[r2SCAN+rVV10] dehydrated surface of amorphous SiO2 bearing strained, exposed Si centers and 1.4 free OH groups per square nanometer, reaction Ge2H6 → GeH3* + GeH3* (opening one of the surface's Si-O bonds), 1.45 nm² supercell (remark: one patch of a glass that a learned potential made; the slab has a lower form): d(Ge–O) of the new bond in the product = 1.83 Å, d(Ge–Si) of the new bond in the product = 2.36 Å